Crystal & Symmetry & Case & experiment & Method & Result \\
\hline
Y$_{4}$AsS$_{3}$ & R$\bar{3}$m & - & - & r2SCAN & net spin moment 0.00 μB/atom \\
Ru$_{3}$PdGa$_{4}$ intermetallic & Pmmm & compare: elements & - & BEEF-vdW & BEEF-vdW formation energy -0.388 eV per atom; BEEF-vdW ensemble standard deviation of the formation energy 0.114 eV per atom \\
antimony trioxide & Fd$\bar{3}$m & - & Sb2O3 (phase not stated): cohesive energy 4.14 eV per atom (heats of formation) & diffusion Monte Carlo on cohesion (with LDA's fixed nodes) & DMC cohesive energy 4.08 eV per atom \\
Ba$_{3}$Ni$_{7}$C$_{2}$ (barium nickel carbide) & R$\bar{3}$m & - & - & r2SCAN & net spin moment 0.00 μB/atom \\
TiCrAs & P-62m & - & - & r2SCAN & bulk modulus K 118 GPa \\
Co2MnSi & Imm2 & double counting: fixed, bands: r2scan, kelvin: 600 & Co2MnSi (full-Heusler, Fm-3m): band gap 0 eV (metallic, no gap) & r2SCAN+DMFT at 600 K with a fixed double counting, paramagnetic & band gap of the paramagnetic state from DMFT 0.0 eV; DMFT persistent local moment 2.62 μ_B; max. local √⟨m_z²⟩ (DMFT) 3.02 μ_B \\
PbMnO$_{4}$B & Pnma & - & - & r2SCAN+U & calculated band-gap energy 0.88 eV \\
BaZrN2 & P4/nmm & - & - & diffusion Monte Carlo on cohesion (with LDA's fixed nodes) & DMC cohesive energy 5.86 eV per atom \\
Al$_{2}$LiTe$_{3}$I & Pma2 & - & - & HSE06 & calculated band-gap energy 2.45 eV \\
NaBiO2 & C2/c & - & - & AFQMC on cohesion (against r2SCAN) & AFQMC correction to E$_{coh}$ 0.02 eV per atom \\
Ti$_{3}$ON & C2/m & - & - & r2SCAN & density 5.16 g/cc; decomposition energy (negative if stable) 58 meV per atom; atomisation energy per atom 6.28 eV per atom; DOS at the Fermi level 0.57 per eV per atom \\
W2CoB2 & Immm & (112) surface, no spin & - & r2SCAN & WF 4.97 eV \\